First-principles data

Crystal, Case, Theory, Remark, Result
amorphous-phase Hf2Si2O5N2, "reaction Hf-O + NH3 → Hf-NH2 + H-O of one molecule with one Hf-O bond, one typical scissile bond (2.33 Å), attack at Hf bearing 5 O and 2 N, leaving-group O attached to 1 Si and 2 Hf at 87° and 108° to the scissile bond", transition-state theory on r²SCAN+rVV10, not checked against measurements; a learned potential made the glass; other bonds change too; may be several orders of magnitude too high; the search is unsure in glasses with a metal; the attacked bond doesn't fully break; no tunnelling or back reaction, "log10 of the reaction rate per bond in s⁻¹ at 25 °C, in equilibrium with the gas at 1 bar -22.2"
amorphous-phase Zn2SiO4, "reaction Si-O + CH3OH → Si-OCH3 + H-O of one molecule with one Si-O bond, at a representative 1.62 Å Si–O bond, with the attacked Si coordinated by 4 O, and the leaving O by 1 Si and 2 Zn at 120° and 141° to that bond", transition-state theory on r²SCAN+rVV10, "not checked against measurements; a learned potential made the glass; other bonds change too; the search is unsure in glasses with a metal; rough, as the saddle's unstable mode wasn't resolved; leaves out any barrier to the bond's final parting; no tunnelling or back reaction", "log10 of the reaction rate per bond in s⁻¹ at 400 °C, in equilibrium with the gas at 1 bar -17.8; log10 of the reaction rate per bond in s⁻¹ at 900 °C, in equilibrium with the gas at 1 bar -9.1"
amorphous-phase La2Hf2O7, "reaction Hf-O + H2 → Hf-H + H-O of one molecule with one Hf-O bond, at one 2.15 Å bond picked for a low transition state and for a low product, with the attacked Hf bonded to 6 O, and the leaving O to 2 Hf and 2 La at angles of 90°, 123° and 126° to the bond", transition-state theory on r²SCAN+rVV10, not checked against measurements; a learned potential made the glass; other bonds change too; may be several orders of magnitude too high; the search is unsure in glasses with a metal; the energy may include a settling of the glass; no tunnelling or back reaction, "log10 of the reaction rate per bond in s⁻¹ at 25 °C, in equilibrium with the gas at 1 bar -3.2"
amorphous-phase ZnSnO3, "reaction Sn-O + H2 → Sn-H + H-O of one molecule with one Sn-O bond, a single bond of length 1.96 Å selected for low TS energy, target Sn bound to 5 O, departing O bound to 2 Zn plus 1 Sn at 104° and 124° from the bond", transition-state theory on r²SCAN+rVV10, not checked against measurements; a learned potential made the glass; the search is unsure in glasses with a metal; reducing the cations instead may be far more favourable; the attacked bond doesn't fully break; the energy may include a settling of the glass; a higher saddle may lie on the way; no tunnelling or back reaction, "log10 of the reaction rate per bond in s⁻¹ at 400 °C, in equilibrium with the gas at 1 bar -1.9; log10 of the reaction rate per bond in s⁻¹ at 900 °C, in equilibrium with the gas at 1 bar 1.8"
amorphous WO3, "reaction W-O + H2O → W-OH + H-O of one molecule with one W-O bond, at one 1.94 Å bond picked as typical, with the attacked W bonded to 6 O, and the leaving O to 2 W at an angle of 121° to the bond", transition-state theory on r²SCAN+rVV10, "not checked against measurements; a learned potential made the glass; other bonds change too; its cells are open ones, with large voids; may be several orders of magnitude too high; the search is unsure in glasses with a metal; the highest of 2 saddles; rough, as the saddle's unstable mode wasn't resolved; a higher saddle may lie on the way; no tunnelling or back reaction", "log10 of the reaction rate per bond in s⁻¹ at 25 °C, in equilibrium with the gas at 1 bar -13.0"
amorphous-phase Si2N2O, "reaction Si-O + CH3OH → Si-OCH3 + H-O of one molecule with one Si-O bond, at a typical Si–O–Si linkage of 114°, breaking bond 1.64 Å, target Si bonded to 1 O and 3 N, leaving O to 2 Si", transition-state theory on r²SCAN+rVV10, not checked against measurements; a learned potential made the glass; other bonds change too; may be several orders of magnitude too high; the attacked bond doesn't fully break; a higher saddle may lie on the way; no tunnelling or back reaction, "log10 of the reaction rate per bond in s⁻¹ at 25 °C, in equilibrium with the gas at 1 bar -53.0"
amorphous InGaZnO4, "reaction In-O + H2S → In-SH + H-O of one molecule with one In-O bond, at one 2.12 Å bond picked as typical, with the attacked In bonded to 5 O, and the leaving O to 4 In at angles of 90°, 99° and 117° to the bond", transition-state theory on r²SCAN+rVV10, not checked against measurements; a learned potential made the glass; other bonds change too; may be several orders of magnitude too high; the search is unsure in glasses with a metal; the attacked bond doesn't fully break; no tunnelling or back reaction, "log10 of the reaction rate per bond in s⁻¹ at 25 °C, in equilibrium with the gas at 1 bar -61.3"
amorphous-phase TiO2, "reaction Ti-O + CH3OH → Ti-OCH3 + H-O of one molecule with one Ti-O bond, single typical site: bond length 1.97 Å, Ti under attack with 6 O neighbors, departing O with 3 Ti neighbors and angles to the bond of 102° and 145°", transition-state theory on r²SCAN+rVV10, not checked against measurements; a learned potential made the glass; other bonds change too; may be several orders of magnitude too high; the search is unsure in glasses with a metal; the attacked bond doesn't fully break; no tunnelling or back reaction, "log10 of the reaction rate per bond in s⁻¹ at 25 °C, in equilibrium with the gas at 1 bar -53.9"
densified SiO2 glass, "reaction Si-O + NH3 → Si-NH2 + H-O of one molecule with one Si-O bond, for one 1.63 Å Si–O bond selected for low product energy, attacked Si coordinated by 4 O, leaving O by 2 Si, Si–O–Si angle 138°", transition-state theory on r²SCAN+rVV10, not checked against measurements; the glass is a bond-switching model; other bonds change too; may be several orders of magnitude too high; no tunnelling or back reaction, "log10 of the reaction rate per bond in s⁻¹ at 25 °C, in equilibrium with the gas at 1 bar -16.0"
amorphous-phase CaMgSi2O6, "reaction Si-O + HF → Si-F + H-O of one molecule with one Si-O bond, one site chosen for a low-lying TS, bond length 1.62 Å, attacked Si neighbors: 4 O, leaving O neighbors: 1 Si + 2 Mg, angles to the bond: 110°, 120°", transition-state theory on r²SCAN+rVV10, not checked against measurements; a learned potential made the glass; other bonds change too; may be several orders of magnitude too high; the search is unsure in glasses with a metal; the highest of 2 saddles; the attacked bond doesn't fully break; no tunnelling or back reaction, "log10 of the reaction rate per bond in s⁻¹ at 25 °C, in equilibrium with the gas at 1 bar 11.5"